Calculated properties

According to HSE06 with spin–orbit coupling, a Ge/Al0.3125Ga0.6875As0.4375P0.5625 heterostructure (substrate: GaAs(110)) has a VBO (first layer − the second layer) of 0.957 eV, a calculated Eg(first layer) of 0.711 eV and a calculated Eg(second layer) of 1.94 eV.

At the r2SCAN+rVV10 level, cubic Ar(100) with a monoclinic V2Se9(110) overlayer shows a work of separation (WoS) of 0.102 J/m^2, a minimum distance across the interface d_min of 3.72 Å and a dipole-induced potential shift at the interface of 0.101 eV.

At the r2SCAN+rVV10 level, monolayer PbI2 contacted by Rh(100) (remark: the sheet didn't stay whole) shows a rigid work of separation of 1.99 J/m^2, an interface distance d of 2.35 Å, a work function Φ of the contact of 5.20 eV and a change in E_vac after adding the 2D layer of 0.0261 eV.

According to r2SCAN+rVV10 with HSE06 band edges, rock-salt LuN(100) on an orthorhombic Sr3GeO(010) substrate has a VBO (film − the substrate) of -0.767 eV and a CBO (film − the substrate) of -0.361 eV.

According to r2SCAN+rVV10 with HSE06 band edges, R-3m SrCN2(01-12) on Fd-3m Si(100), fit 4 has a VBO (film − the substrate) of -2.63 eV and a CBO (film − the substrate) of 0.659 eV.

According to r2SCAN+rVV10, orthorhombic OsP2(010) with a hexagonal Hf2S(0001) overlayer has a minimum distance across the interface d_min of 2.50 Å and a dipole-induced potential shift at the interface of -0.543 eV.

At the r2SCAN+rVV10 level, C2 BaTi2O5(10-1) on Pm-3m SrTiO3(110) shows a work of separation (WoS) of 2.03 J/m^2, a minimum distance across the interface d_min of 1.89 Å and a dipole-induced potential shift at the interface of 0.122 eV.

According to r2SCAN+rVV10 with HSE06 band edges, InSe(0001) (P63/mmc) on a rhombohedral Al2O3(0001) substrate has a VBO (film − the substrate) of 1.59 eV and a CBO (film − the substrate) of -5.48 eV.

At the r2SCAN+rVV10 with HSE06 band edges level, c-BN(110) on a rock-salt NaH(100) substrate shows a VBO (film − the substrate) of -1.28 eV and a CBO (film − the substrate) of -0.388 eV.

At the r2SCAN+rVV10 level, tetragonal ZnP2(001) with a fcc Ag(111) overlayer shows a minimum distance across the interface d_min of 2.54 Å and a dipole-induced potential shift at the interface of 0.308 eV.

At the r2SCAN+rVV10 level, tetragonal NiF2(110) with a cubic GaP(110) overlayer, coincidence cell 2 shows a work of separation (WoS) of 0.419 J/m^2, a minimum distance across the interface d_min of 2.06 Å and a dipole-induced potential shift at the interface of -0.580 eV.

According to r2SCAN+rVV10 with HSE06 band edges, Pd(001) bonded to Ca-terminated CaTiO3(010) (orthorhombic perovskite structure) has a φBn of 1.67 eV.

According to r2SCAN+rVV10 with HSE06 band edges, monoclinic SrNb2O6(010) on a rhombohedral BaTiO3(11-20) substrate has a VBO (film − the substrate) of -0.602 eV and a CBO (film − the substrate) of 0.242 eV.

At the r2SCAN+rVV10 level, Pm-3m ScAl3(111) on P-3m1 Ag2BaS2(0001) shows a minimum distance across the interface d_min of 2.52 Å and a dipole-induced potential shift at the interface of 0.191 eV.

According to r2SCAN+rVV10, orthorhombic SrZnO2(100) with a hexagonal Hf3Al3C5(0001) overlayer, coincidence cell 2 (remark: this method failed a lab check: work of separation) has a work of separation (WoS) of 1.76 J/m^2.

At the r2SCAN+rVV10 level, cubic YPt3(100) with a cubic TiC(100) overlayer shows a work of separation (WoS) of 3.33 J/m^2, a minimum distance across the interface d_min of 2.03 Å and a Φ(film) − Φ(substrate) of -0.819 eV.

According to r2SCAN+rVV10, orthorhombic RuAs2(001) with a hexagonal Mg(0001) overlayer has a minimum distance across the interface d_min of 2.60 Å and a dipole-induced potential shift at the interface of -1.06 eV.

At the r2SCAN+rVV10 with HSE06 band edges level, Pm-3m LaZn(110) on I-42d CuAlTe2(110) (remark: this method failed a lab check: a barrier's change between two metals on one substrate) shows a φBn of 1.05 eV and a φBp of 1.06 eV.

According to r2SCAN+rVV10, cubic ScPtSb(110) with a bcc Na(110) overlayer has a minimum distance across the interface d_min of 2.86 Å and a dipole-induced potential shift at the interface of -1.23 eV.

At the r2SCAN+rVV10 level, Fm-3m K2PdCl6(111) on Fm-3m BaTe(100) shows a work of separation (WoS) of 0.612 J/m^2, a minimum distance across the interface d_min of 2.83 Å and a dipole-induced potential shift at the interface of 1.69 eV.

At the r2SCAN+rVV10 level, cubic BaF2(111) with a cubic RuAl(111) overlayer (remark: this method failed a lab check: work of separation) shows a work of separation (WoS) of 1.07 J/m^2.

According to r2SCAN+rVV10, TiO2(110) (P42/mnm) with a GaSe(0001) (P63/mmc) overlayer has a work of separation (WoS) of 0.265 J/m^2, a minimum distance across the interface d_min of 3.06 Å and a dipole-induced potential shift at the interface of -0.0250 eV.

At the r2SCAN+rVV10 with HSE06 band edges level, tetragonal InGaSb2(100) [zincblende (110)] on a cubic ScAuSn(110) substrate shows a VBO (film − the substrate) of -0.540 eV and a CBO (film − the substrate) of -0.583 eV.

At the r2SCAN+rVV10 level, chalcopyrite ZnSnSb2(110) with a fcc Al(110) overlayer, coincidence cell 3 (remark: this method failed a lab check: work of separation) shows a work of separation (WoS) of 1.09 J/m^2.